DFT results

Q: What does r²SCAN+rVV10 give for the etch step HBr(g) → Br (on 3 Ta) + H (on 3 Ta) (HBr breaking its H-Br bond) on clean Ta(110) (1.23 nm² cell) (remark: not checked against measurements)?
A: The energy of reaction ΔE_r for the same dissociation to the most energetically favorable product found (referenced to separated reactants, bonding not necessarily as written) is -4.16 eV.

Q: What does RPBE//r²SCAN+rVV10 give for the etch step CF3I(g) → CF3 (near the surface, with no covalent bond to it) + I (on 2 Ni) (CF3I breaking its C-I bond) on bare NiO(100) (1.38 nm² cell) (remark: not checked against measurements; no Hubbard U; other bonds change too)?
A: The energy of reaction ΔE_r for the same dissociation to the most energetically favorable product found (referenced to separated reactants, bonding not necessarily as written) is -0.78 eV.